a tunnelling model on r2SCAN (VASP, relaxed) predicts that the S_Si defect coordinated to 2 Ti and 4 Si at site 4 in plane 2 of Si/a-Ti0.50Si0.50 junction sample 6 has a log10 of the specific contact resistivity in Ω·cm² of -9.43.